dissociation of adsorbed SiBr3CH3 into adsorbed SiBr3 and CH3 on the Si-terminated (112) surface of tetragonal MoSi2 by harmonic transition-state theory on RPBE//rev-vdW-DF2 → base-10 logarithm of the per-site reverse rate constant in s⁻¹ at 300 °C and unit coverages -10.6, log10 of the fraction of gas-phase collisions with the surface that lead to reaction at 300 °C -20.3